Relaxed structures from a DFT study of N on As's site at the B core of the 30° Shockley partial in BAs (F-43m)

They can include metastable forms and reference structures, such as a clean host or a free molecule. Learned potentials proposed many of the starting structures, and made any amorphous part.

The defect in the perfect supercell (As287B288N, charge +2), relaxed in r2SCAN:
576
Lattice="17.5808 -16.5754 0 17.5808 16.5754 0 0 0 13.5337" pbc="T T T"
As 17.575 -14.508 -0.001
B 19.529 -13.816 0
As 13.674 -11.745 -0.001
As 19.534 -11.741 -0.001
B 15.626 -11.055 0.001
B 21.487 -11.05 0.001
As 9.769 -8.979 0
As 15.629 -8.979 0
As 21.491 -8.976 -0.001
B 11.721 -8.29 0.002
B 17.581 -8.29 0.001
B 23.444 -8.283 0.001
As 11.722 -6.215 0
As 17.584 -6.215 0
B 7.813 -5.527 0.002
B 13.675 -5.526 0.002
B 19.537 -5.527 0.001
As 7.812 -3.452 0
As 13.676 -3.451 0
As 19.542 -3.452 0.001
B 3.899 -2.764 0.001
B 9.766 -2.762 0.002
B 15.63 -2.762 0.002
B 21.497 -2.766 -0.001
As 3.903 -0.689 0
As 9.766 -0.687 0
As 15.629 -0.687 0
As 21.495 -0.692 -0.001
B 5.857 0.001 0.001
B 11.72 0.003 0.001
B 17.584 -0.001 0.002
B 23.449 -0.007 -0.001
B 35.149 -0.007 -0.001
As 5.86 2.077 0
As 11.72 2.078 0
As 17.583 2.074 0
As 23.447 2.068 -0.001
B 7.813 2.768 0
B 13.672 2.769 0.001
B 19.536 2.76 0.002
B 25.4 2.753 0
B 31.25 2.755 0.001
As 7.816 4.845 -0.001
As 19.535 4.835 0
As 25.398 4.829 0.001
B 15.626 5.528 0.001
B 21.489 5.521 0.002
B 27.349 5.521 0.002
As 15.625 7.603 -0.001
As 21.488 7.596 0
B 17.578 8.287 0.001
B 23.441 8.283 0.002
As 17.576 10.362 -0.001
As 23.441 10.359 0
B 19.529 11.048 0.001
B 13.668 11.053 0.007
As 28.34 -3.463 1.616
B 16.601 -13.817 1.693
As 16.604 -11.742 1.691
As 22.465 -11.738 1.691
B 12.697 -11.056 1.693
B 18.557 -11.052 1.693
As 12.699 -8.98 1.692
As 18.56 -8.977 1.691
As 24.42 -8.973 1.691
B 8.791 -8.291 1.694
B 14.651 -8.29 1.693
B 20.514 -8.288 1.692
B 26.372 -8.281 1.691
As 8.791 -6.216 1.692
As 14.653 -6.215 1.692
As 20.517 -6.213 1.691
As 26.376 -6.209 1.687
B 10.744 -5.526 1.694
B 16.606 -5.526 1.694
B 22.472 -5.527 1.69
B 28.331 -5.522 1.694
As 4.879 -3.453 1.691
As 10.744 -3.451 1.692
As 16.609 -3.451 1.692
As 22.498 -3.454 1.675
B 6.833 -2.763 1.693
B 12.698 -2.762 1.694
B 18.564 -2.764 1.693
B 24.472 -2.767 1.666
B 30.276 -2.773 1.694
As 0.967 -0.692 1.689
As 6.835 -0.688 1.691
As 12.698 -0.687 1.692
As 18.563 -0.689 1.692
As 24.433 -0.7 1.683
As 30.274 -0.696 1.687
B 2.923 -0.003 1.692
B 8.788 0.002 1.693
B 14.651 0.002 1.693
B 20.517 -0.004 1.693
B 26.391 -0.05 1.668
B 32.224 -0.006 1.692
As 26.385 2.044 1.676
As 2.927 2.072 1.691
As 8.79 2.078 1.691
As 14.65 2.078 1.691
As 20.515 2.071 1.692
As 32.229 2.069 1.691
B 4.88 2.762 1.692
B 10.742 2.769 1.692
B 16.605 2.763 1.693
B 22.469 2.756 1.693
B 28.327 2.754 1.69
As 10.742 4.846 1.689
As 16.604 4.838 1.691
As 22.467 4.832 1.692
As 28.326 4.83 1.691
B 6.837 5.528 1.692
B 12.69 5.546 1.684
B 18.557 5.524 1.693
B 24.421 5.518 1.694
As 12.688 7.63 1.678
As 18.556 7.599 1.691
As 24.42 7.594 1.693
B 14.647 8.293 1.691
B 20.51 8.285 1.693
As 14.646 10.364 1.691
As 20.508 10.36 1.691
B 16.596 11.049 1.691
B 22.462 11.047 1.693
As 16.57 13.121 1.678
B 18.534 13.81 1.684
B 27.352 -2.767 3.348
As 17.579 -14.504 3.383
B 19.532 -13.815 3.385
As 13.675 -11.743 3.383
As 19.535 -11.74 3.383
B 15.628 -11.053 3.385
B 21.487 -11.051 3.385
As 9.769 -8.981 3.383
As 15.63 -8.978 3.383
As 21.49 -8.976 3.383
B 11.721 -8.291 3.385
B 17.583 -8.289 3.385
B 23.443 -8.287 3.384
As 11.722 -6.215 3.384
As 17.586 -6.213 3.383
As 23.447 -6.214 3.382
B 7.812 -5.527 3.385
B 13.675 -5.526 3.385
B 19.54 -5.527 3.384
B 25.4 -5.526 3.382
As 7.81 -3.452 3.384
As 13.677 -3.451 3.384
As 19.551 -3.452 3.379
As 25.408 -3.454 3.376
As 31.251 -3.454 3.383
B 3.896 -2.765 3.382
B 9.765 -2.762 3.385
B 15.632 -2.762 3.386
B 21.513 -2.766 3.377
As 3.901 -0.69 3.382
As 9.766 -0.687 3.383
As 15.63 -0.686 3.384
As 21.499 -0.693 3.381
As 27.355 -0.701 3.376
As 33.204 -0.692 3.382
B 5.855 -0.001 3.384
B 11.719 0.003 3.384
B 17.585 -0.001 3.385
B 23.454 -0.01 3.381
B 29.303 -0.007 3.382
As 5.858 2.074 3.383
As 11.719 2.079 3.382
As 17.583 2.074 3.384
As 23.449 2.064 3.381
As 29.303 2.068 3.382
B 25.405 2.74 3.377
B 7.811 2.764 3.384
B 13.671 2.771 3.382
B 19.537 2.759 3.386
B 31.254 2.758 3.385
As 7.813 4.839 3.383
As 13.67 4.849 3.379
As 19.536 4.835 3.384
As 25.401 4.821 3.38
B 9.765 5.529 3.384
B 15.625 5.528 3.384
B 21.49 5.52 3.386
B 27.35 5.518 3.384
As 9.767 7.604 3.382
As 15.624 7.601 3.382
As 21.488 7.596 3.384
B 11.718 8.295 3.384
B 17.577 8.288 3.383
B 23.442 8.282 3.386
As 11.72 10.366 3.383
As 17.576 10.363 3.382
As 23.44 10.358 3.384
B 13.672 11.049 3.386
B 19.529 11.048 3.384
As 19.52 13.123 3.379
B 15.618 13.81 3.384
B 17.575 16.572 3.384
B 16.602 -13.816 5.077
As 16.605 -11.741 5.075
As 22.464 -11.739 5.075
B 12.698 -11.055 5.077
B 18.558 -11.052 5.077
As 12.699 -8.979 5.075
As 18.56 -8.977 5.075
As 24.419 -8.975 5.075
B 14.652 -8.29 5.077
B 20.513 -8.289 5.077
As 8.79 -6.216 5.075
As 14.654 -6.214 5.075
As 20.517 -6.214 5.075
As 26.374 -6.213 5.075
B 10.744 -5.527 5.077
B 16.608 -5.526 5.077
B 22.471 -5.527 5.077
B 28.326 -5.526 5.076
As 4.874 -3.453 5.075
As 10.744 -3.451 5.075
As 16.615 -3.451 5.075
As 22.48 -3.453 5.075
As 28.33 -3.456 5.075
B 6.83 -2.764 5.077
B 12.698 -2.762 5.077
B 18.574 -2.764 5.077
B 24.433 -2.767 5.076
B 30.278 -2.767 5.076
As 0.972 -0.691 5.075
As 6.833 -0.689 5.075
As 12.697 -0.686 5.075
As 18.566 -0.69 5.075
As 24.427 -0.695 5.075
As 30.278 -0.693 5.075
B 2.925 -0.002 5.077
B 8.787 0.001 5.077
B 14.65 0.004 5.077
B 20.521 -0.006 5.077
B 26.379 -0.014 5.077
B 32.229 -0.004 5.077
As 2.928 2.073 5.075
As 8.789 2.076 5.075
As 14.649 2.082 5.075
As 20.517 2.07 5.075
As 26.378 2.06 5.076
As 32.231 2.071 5.075
B 4.881 2.762 5.077
B 10.742 2.766 5.077
B 16.604 2.764 5.077
B 22.472 2.753 5.077
B 28.328 2.755 5.077
As 10.742 4.841 5.075
As 16.602 4.839 5.075
As 22.469 4.829 5.075
As 28.327 4.831 5.075
B 6.836 5.526 5.077
B 12.694 5.531 5.076
B 18.556 5.524 5.077
B 24.424 5.509 5.077
As 12.695 7.604 5.075
As 18.555 7.6 5.075
As 24.421 7.589 5.076
B 8.79 8.29 5.077
B 14.648 8.288 5.076
B 20.509 8.285 5.077
B 26.372 8.283 5.077
As 14.649 10.362 5.075
As 20.507 10.361 5.075
B 16.601 11.049 5.076
B 22.461 11.047 5.077
As 16.598 13.123 5.075
B 18.549 13.81 5.077
As 17.579 -14.504 6.767
B 19.531 -13.815 6.769
As 13.675 -11.743 6.768
As 19.535 -11.74 6.767
B 15.628 -11.053 6.769
B 21.487 -11.051 6.769
As 9.769 -8.981 6.767
As 15.63 -8.978 6.767
As 21.49 -8.976 6.767
B 11.721 -8.291 6.769
B 17.583 -8.289 6.769
B 23.443 -8.287 6.769
As 11.722 -6.215 6.767
As 17.586 -6.214 6.767
As 23.447 -6.214 6.768
B 7.812 -5.527 6.768
B 13.675 -5.526 6.768
B 19.54 -5.527 6.769
B 25.4 -5.526 6.771
As 7.81 -3.452 6.767
As 13.677 -3.451 6.766
As 19.551 -3.452 6.771
As 25.408 -3.454 6.775
As 31.251 -3.454 6.766
B 3.896 -2.765 6.771
B 9.765 -2.762 6.768
B 15.632 -2.762 6.767
B 21.513 -2.766 6.776
B 27.352 -2.767 6.805
As 3.901 -0.69 6.768
As 9.766 -0.687 6.767
As 15.63 -0.686 6.766
As 21.499 -0.693 6.77
As 27.355 -0.701 6.775
As 33.204 -0.692 6.768
B 5.855 -0.001 6.769
B 11.719 0.003 6.769
B 17.585 -0.001 6.768
B 23.454 -0.01 6.773
B 29.303 -0.007 6.771
As 5.858 2.074 6.767
As 11.719 2.079 6.768
As 17.583 2.074 6.767
As 23.449 2.064 6.77
As 29.303 2.068 6.768
B 25.405 2.739 6.777
B 7.811 2.764 6.769
B 13.671 2.771 6.771
B 19.537 2.759 6.768
B 31.254 2.758 6.769
As 7.813 4.839 6.767
As 13.67 4.849 6.771
As 19.535 4.835 6.766
As 25.401 4.821 6.772
B 9.765 5.529 6.769
B 15.625 5.528 6.769
B 21.49 5.52 6.768
B 27.35 5.518 6.769
As 9.767 7.604 6.768
As 15.624 7.601 6.768
As 21.488 7.596 6.766
B 11.718 8.295 6.769
B 17.577 8.288 6.769
B 23.442 8.282 6.768
As 11.72 10.365 6.766
As 17.576 10.363 6.768
As 23.44 10.358 6.766
B 13.672 11.049 6.767
B 19.529 11.048 6.769
As 19.52 13.123 6.772
B 15.618 13.81 6.769
B 17.575 16.572 6.769
B 16.601 -13.817 8.461
As 16.604 -11.742 8.459
As 22.464 -11.738 8.459
B 12.697 -11.056 8.461
B 18.557 -11.053 8.461
As 12.699 -8.98 8.459
As 18.56 -8.977 8.459
As 24.42 -8.973 8.46
B 8.791 -8.291 8.46
B 14.651 -8.29 8.46
B 20.514 -8.288 8.461
B 26.372 -8.281 8.461
As 8.791 -6.216 8.458
As 14.653 -6.215 8.459
As 20.517 -6.213 8.46
As 26.376 -6.209 8.463
B 10.744 -5.526 8.46
B 16.606 -5.526 8.46
B 22.471 -5.527 8.463
B 28.331 -5.523 8.459
As 4.879 -3.453 8.459
As 10.744 -3.451 8.458
As 16.609 -3.451 8.458
As 22.498 -3.454 8.476
As 28.34 -3.463 8.535
B 6.833 -2.763 8.46
B 12.698 -2.762 8.46
B 18.564 -2.764 8.46
B 24.472 -2.767 8.486
B 30.276 -2.772 8.458
As 0.967 -0.692 8.461
As 6.835 -0.688 8.459
As 12.698 -0.687 8.459
As 18.563 -0.689 8.459
As 24.433 -0.7 8.468
As 30.275 -0.696 8.463
B 26.392 -0.051 8.486
B 2.922 -0.003 8.462
B 8.788 0.002 8.46
B 14.651 0.002 8.46
B 20.517 -0.004 8.461
B 32.224 -0.006 8.461
As 26.385 2.043 8.476
As 2.927 2.072 8.46
As 8.79 2.078 8.459
As 14.65 2.078 8.459
As 20.515 2.071 8.459
As 32.229 2.069 8.46
B 4.88 2.762 8.461
B 10.742 2.769 8.461
B 16.605 2.763 8.46
B 22.469 2.756 8.461
B 28.328 2.754 8.463
As 10.742 4.846 8.461
As 16.604 4.838 8.459
As 22.467 4.832 8.459
As 28.326 4.83 8.46
B 6.836 5.528 8.461
B 12.69 5.545 8.468
B 18.557 5.524 8.46
B 24.421 5.518 8.46
As 12.688 7.629 8.472
As 18.556 7.599 8.459
As 24.419 7.594 8.458
B 14.647 8.293 8.462
B 20.51 8.285 8.46
As 14.646 10.364 8.459
As 20.508 10.36 8.459
B 16.596 11.049 8.462
B 22.462 11.047 8.46
As 16.57 13.121 8.472
B 18.534 13.81 8.469
As 19.542 -3.452 10.15
B 13.668 11.052 10.146
As 17.574 -14.508 10.152
B 19.529 -13.817 10.153
As 13.674 -11.745 10.152
As 19.533 -11.741 10.151
B 15.626 -11.055 10.152
B 21.487 -11.05 10.152
As 9.768 -8.979 10.15
As 15.629 -8.979 10.151
As 21.491 -8.976 10.152
B 11.721 -8.29 10.152
B 17.581 -8.29 10.152
B 23.444 -8.284 10.152
As 11.722 -6.215 10.15
As 17.584 -6.215 10.15
As 23.445 -6.213 10.152
B 7.813 -5.527 10.152
B 13.675 -5.526 10.152
B 19.537 -5.527 10.152
B 25.393 -5.523 10.157
As 7.812 -3.452 10.15
As 13.676 -3.451 10.15
As 25.465 -3.463 10.205
As 31.17 -3.463 10.18
B 3.899 -2.764 10.152
B 9.766 -2.762 10.152
B 15.63 -2.762 10.152
B 21.497 -2.766 10.154
As 27.382 -0.751 10.205
As 3.903 -0.689 10.151
As 9.766 -0.687 10.15
As 15.629 -0.687 10.15
As 21.495 -0.692 10.151
As 33.191 -0.698 10.155
B 5.857 0.001 10.152
B 11.72 0.002 10.152
B 17.584 -0.001 10.152
B 23.449 -0.007 10.155
B 29.298 -0.002 10.158
B 35.149 -0.007 10.155
As 5.86 2.076 10.151
As 11.72 2.078 10.151
As 17.582 2.074 10.15
As 23.446 2.068 10.151
As 29.301 2.068 10.152
B 7.813 2.768 10.153
B 13.672 2.769 10.152
B 19.536 2.76 10.152
B 25.399 2.753 10.154
B 31.25 2.755 10.152
As 7.816 4.845 10.151
As 13.671 4.846 10.152
As 19.535 4.835 10.15
As 25.398 4.829 10.15
B 9.767 5.538 10.154
B 15.626 5.528 10.152
B 21.489 5.521 10.152
B 27.349 5.521 10.152
As 9.77 7.617 10.154
As 15.624 7.603 10.151
As 21.488 7.596 10.15
B 11.704 8.336 10.177
B 17.578 8.287 10.152
B 23.441 8.283 10.152
As 11.703 10.442 10.179
As 17.576 10.362 10.151
As 23.441 10.359 10.15
B 19.529 11.048 10.152
As 19.524 13.123 10.152
B 15.573 13.81 10.179
B 27.515 -2.881 10.437
B 16.589 -13.832 11.844
As 16.598 -11.751 11.842
As 22.47 -11.729 11.842
B 12.697 -11.054 11.844
B 18.552 -11.058 11.844
As 12.699 -8.979 11.842
As 18.557 -8.981 11.842
As 24.435 -8.947 11.842
B 8.791 -8.291 11.844
B 14.651 -8.29 11.844
B 20.511 -8.291 11.843
B 26.402 -8.239 11.843
As 8.791 -6.215 11.842
As 14.653 -6.215 11.842
As 20.513 -6.216 11.842
As 26.407 -6.133 11.842
B 10.744 -5.526 11.844
B 16.606 -5.526 11.844
B 22.465 -5.528 11.843
B 28.324 -5.174 11.843
As 4.879 -3.453 11.842
As 10.744 -3.451 11.842
As 16.609 -3.451 11.842
As 22.471 -3.454 11.842
N 28.326 -3.451 11.84
B 29.943 -2.882 11.843
B 6.833 -2.763 11.843
B 12.698 -2.762 11.843
B 18.564 -2.764 11.843
B 24.422 -2.773 11.843
As 30.213 -0.751 11.842
As 0.97 -0.691 11.842
As 6.835 -0.688 11.842
As 12.698 -0.687 11.842
As 18.562 -0.689 11.842
As 24.428 -0.696 11.842
B 2.925 -0.001 11.843
B 8.788 0.002 11.843
B 14.651 0.002 11.843
B 20.516 -0.003 11.843
B 26.381 -0.002 11.844
B 32.195 -0.048 11.843
As 32.21 2.046 11.842
As 2.929 2.075 11.842
As 8.79 2.077 11.842
As 14.65 2.078 11.842
As 20.514 2.072 11.842
As 26.376 2.068 11.842
B 4.884 2.768 11.843
B 10.742 2.768 11.843
B 16.604 2.763 11.843
B 22.468 2.757 11.844
B 28.326 2.76 11.844
As 10.743 4.844 11.842
As 16.604 4.838 11.842
As 22.467 4.832 11.842
As 28.326 4.833 11.842
B 6.846 5.544 11.843
B 12.693 5.538 11.843
B 18.557 5.524 11.843
B 24.42 5.518 11.844
As 12.691 7.617 11.842
As 18.557 7.599 11.842
As 24.42 7.594 11.842
B 14.647 8.294 11.843
B 20.51 8.285 11.843
As 14.642 10.367 11.842
As 20.509 10.36 11.842
B 16.595 11.049 11.843
B 22.462 11.047 11.843
As 16.584 13.123 11.842
B 18.543 13.811 11.843
B 27.513 -2.88 13.252
As 23.445 -6.213 13.532
B 25.393 -5.523 13.529
As 25.464 -3.464 13.479
As 31.17 -3.463 13.504
As 27.381 -0.75 13.481
As 33.192 -0.698 13.53
B 29.298 -0.002 13.529
As 29.301 2.068 13.532
As 13.671 4.846 13.532
B 9.767 5.538 13.532
As 9.769 7.617 13.529
B 11.704 8.338 13.508
As 11.703 10.443 13.505
As 19.524 13.123 13.532
B 15.573 13.81 13.508
